YScAl2O6 (space group P21/c) by DFT (PBE) → avg. NN distance at the Y site (4 neighbors) 2.223 angstrom
MgYGaSnN4 (space group Pm) by DFT (PBEsol) → avg. NN distance at the Y site (4 neighbors) 2.229 angstrom
Y2AlGaN4 (space group Pm) by DFT (PBE) → avg. NN distance at the Y site (4 neighbors) 2.266 angstrom
YGa2AlN4 (space group Pm) by DFT (PBE) → avg. NN distance at the Y site (4 neighbors) 2.217 angstrom